With r²SCAN+rVV10 on rescaled rev-vdW-DF2 geometries, we obtain for outward H diffusion at Ir(111) (1.7 H atoms/nm², from its most stable site up to 2.15 Å deep to that on the surface) an overall barrier (without zero-point energy) of 0.05 eV. Calculations on polar orthorhombic (Pca21) ZrO2 with Al on 12.5% of the cation sites, Ti on 6.25% of the cation sites and compensating vacancies on 3.12% of the O sites (stress-free, one quasi-random Zr26Al4Ti2O62 cell, single domain, axis 1 the long one and 3 along the polarization as counted from fluorite) with r²SCAN (remark: not checked against measurements) yield an elastic constant C44 of 68 GPa, an elastic constant C55 of 39 GPa and an elastic constant C66 of 75 GPa.